{"formula": "hexagonal YCu2In3", "sg": "P6/mmm", "xc": "r2SCAN", "Cu–In nearest-neighbor distance [Å]": 2.68, "Y–Cu nearest-neighbor distance [Å]": 3.35}
{"formula": "Ru2CrSb", "sg": "Fm-3m", "xc": "r2SCAN", "bulk elastic modulus [GPa]": 216}
{"formula": "Pt8SiB2", "sg": "C2/m", "xc": "r2SCAN", "CIELAB lightness": 81, "color coordinate a*": -2, "CIELAB b*": 2, "colour coordinate C* (CIELAB)": 3}
{"formula": "rhombohedral La8GeTe4S3", "sg": "R-3m", "xc": "r²SCAN+rVV10", "average interband ε₂ between 800 and 2500 nm": 17}